First-principles data

At the PBE level, C substituting for N (next to 5 Hf and 1 Zr) in Hf3ZrN4 (space group I4/mmm) (12.5% C) shows a DOS within ~0.4 eV of EF of 0.282 states/eV per atom.

According to r2SCAN, a Mo-for-Ta substitution (site 2 of 2) in tantalum tungsten nitride (Ta₃WN₄) (space group P-6m2) (substituted fraction x = 1/12) has a unit cell dimension a of 2.923 angstrom, a c-axis lattice parameter of 11.49 angstrom, a ⟨dNN⟩ (dopant site, 6-fold coordination) of 2.225 angstrom and a relative change in mean atomic volume of -0.399 %.